Calculated properties

Task: estimate the r2SCAN result for Ag5Al intermetallic (space group Cmmm).
Answer: density of states within about 0.4 eV of the Fermi level 0.290 states/eV per atom

Task: estimate the rev-vdW-DF2 result for Ta7Mo intermetallic (space group P4/mmm).
Answer: density of states within about 0.4 eV of the Fermi level 1.211 states/eV per atom

Q: What does HSE06+D3(BJ) give for Sb substituting for Hf in Hf2TiSe4Te2 (space group C2/m) (1 in 6)?
A: The density of states within about 0.4 eV of the Fermi level is 0.168 states/eV per atom.

Q: What does r²SCAN+D3(BJ)-ATM give for rock-salt ZrC (space group Fm-3m)?
A: The density of states within about 0.4 eV of the Fermi level is 0.135 states/eV per atom.